DFT results

* Ru(0001) (clean surface), Cl atom (in Cl3Hf; bonded to Hf) of the adsorbed product of the step HfCl4 → HfCl3* + Cl*, coverage = 0.99/nm2: r²SCAN+rVV10 (remark: the product may have lower forms) chlorine–hafnium bond length 2.33 angstrom, vertical distance above the highest heavy atom of the adsorbate-free surface 3.9 angstrom
* (101) surface of α-cristobalite SiO₂ with a single-silanol density of 4.9 nm⁻², Cl atom (in Cl3HHfLaO2; bonded to Hf; one of 2 alike) of the adsorbed product of the step La-O-H* + HfCl4 → La-O-HfCl3* + HCl (earlier: LaCp3 binds at O-H and loses Cp as CpH, then H2O replaces the grafted group's Cp with OH, releasing CpH (twice)), coverage = 0.61/nm2: r²SCAN+rVV10 (remark: the product may have lower forms) chlorine–hafnium bond length 2.36 angstrom, vertical distance above the highest heavy atom of the adsorbate-free surface 2.6 angstrom
* hydroxylated hexagonal La₂O₃(0001) (10.0 OH/nm²), Cl atom (in Cl3Hf; bonded to Hf) of the adsorbed product of the step O-H* + HfCl4 → O-HfCl3* + HCl, coverage = 0.83/nm2: r²SCAN+rVV10 (remark: one of several forms of this termination; the surface is metastable, as it has a lower form; the product may have lower forms) chlorine–hafnium bond length 2.46 angstrom, vertical distance above the highest heavy atom of the adsorbate-free surface 2.7 angstrom
* pristine p(2×2)-reconstructed Ge(100) with buckled dimers, Cl atom (bonded to Hf; one of 3 alike) of intact adsorbed HfCl4, coverage = 0.78/nm2: r²SCAN+rVV10 chlorine–hafnium bond length 2.39 angstrom, vertical distance above the highest heavy atom of the adsorbate-free surface 1.1 angstrom